1. gas-phase reaction TiCl4 + C6H5OH → Ti(OC6H5)Cl3 + HCl, second reactant: a molecular model of a phenolic hydroxyl; surface modeled: an oxidised carbon mask, or a resist: CCSD(T)//ωB97X-D3(BJ) (remark: not checked against measurements) Δ_rH(298 K) -14.9 kJ mol⁻¹
2. the gas-phase reaction MoI3 + SiH4 → MoHI2 + SiH3I: ωB97M-V//PBE0-D3(BJ) (remark: not checked against measurements) ΔH_rxn at 298 K 82.9 kJ mol⁻¹, Δ_rG (298 K, 1 bar) 71 kJ mol⁻¹, Δ_rG (500 K, 1 bar) 61 kJ mol⁻¹, Δ_rG (700 K, 1 bar) 50 kJ mol⁻¹